Computed values

gaseous Zr(SiMe3)(OMe)3⁻, doublet, anion of: trimethoxo(trimethylsilyl)zirconium / ωB97X-D3(BJ) (remark: the ion is at best metastable) / Hirshfeld charge of the zirconium atom: 0.47 e / Hirshfeld q(SiMe3): -0.45 e / minimum Hirshfeld fragment charge q(OMe) of one methoxo ligand: -0.37 e / highest sum of Hirshfeld atomic charges within one methoxide ligand: -0.33 e / Hirshfeld ρ_s(Zr): 0.78 / Hirshfeld spin population of the SiMe3 ligand: 0.11
gaseous Zr(OMe)4(NCMe), name: (acetonitrile)tetramethoxozirconium / ωB97X-D3(BJ) / Hirshfeld charge of the zirconium atom: 0.79 e / minimum Hirshfeld fragment charge q(OMe) of one methoxo ligand: -0.26 e / highest sum of Hirshfeld atomic charges within one methoxide ligand: -0.23 e / Hirshfeld charge on the acetonitrile ligand: 0.22 e